Calculations on the (As_Si–V_O) defect complex in low quartz (silica) (net spin 0 μB at charge +1 and 1 μB at charge 0, in a metastable form at charge 0) with r²SCAN (remark: this method missed its lab check) yield a transition level above valence band (+1/0) of 4.18 eV and a transition level below conduction band (+1/0) of 2.42 eV.
With HSE, we obtain for V_Mo in free-standing monolayer 2H-MoS2 (remark: such values missed their lab check) a transition level above valence band (0/-1) of 1.18 eV, a transition level below conduction band (0/-1) of 1.04 eV and a transition level relative to the vacuum level (0/-1) of -5.19 eV.
Calculations on Al on Ga's site next to a vacancy of O in InGaZnO4 (P2/m) (with its cations ordered, on the O site with 1 Ga + 3 In neighbours at a mean 2.15 Å, net spin 0 μB at charge +2 and 1 μB at charge +1) with r²SCAN (remark: one charge is never the lowest (negative U); the pair isn't bound at some charges; one charge would lose its carrier to a band; this method missed its lab check) yield a transition level above valence band (+2/+1) of 1.83 eV and a transition level below conduction band (+2/+1) of -0.04 eV.
Calculations on the Ru_Al defect in ordered In0.75Al0.25As (#215) (an ordered alloy) with DD-RSH-CAM (remark: spin-orbit coupling matters here, and is left out; less sure for a partly filled d or f shell) yield a transition level above valence band (+1/0) of 0.70 eV, a transition level below conduction band (+1/0) of 0.45 eV, a transition level above valence band (0/-1) of 1.04 eV and a transition level below conduction band (0/-1) of 0.12 eV.
With r²SCAN, we obtain for the (P_Si–P_Si) defect complex in beta-silicon nitride (in its lowest form at each charge) (remark: the pair may not be bound; not checked against measurements) a transition level above valence band (+2/0) of 2.22 eV, a pressure coefficient of the transition level's height above the valence band (+2/0) of 13 meV/GPa and a pressure coefficient of the transition level's depth below the conduction band (+2/0) of 1 meV/GPa.
Calculations on the (B_Ga–H_i) defect complex in zinc-blende gallium arsenide (#216) (in its lowest form at each charge) with HSE yield a transition level above valence band (+1/0) of 0.42 eV, a pressure coefficient of the transition level's height above the valence band (+1/0) of 15 meV/GPa and a pressure coefficient of the transition level's depth below the conduction band (+1/0) of 103 meV/GPa.
Calculations on the C_N defect in disilicon dinitride oxide (#36) (in its lowest form at each charge) with HSE (remark: not checked against measurements) yield a transition level above valence band (0/-1) of 2.66 eV, a pressure coefficient of the transition level's height above the valence band (0/-1) of 11 meV/GPa and a pressure coefficient of the transition level's depth below the conduction band (0/-1) of 47 meV/GPa.
With r²SCAN, we obtain for nitrogen incorporated in place of oxygen in an amorphous Ga-Zn-O network (Ga-to-Zn ratio of 1 to 5) (at an O site originally bonded to Ga at 1.80 Å, Zn at 1.89 Å, Zn at 1.98 Å) (remark: a learned potential made the glass; not checked against measurements, and a related check on crystals missed; one site in one model) a transition level above valence band (+1/-1) of 0.70 eV.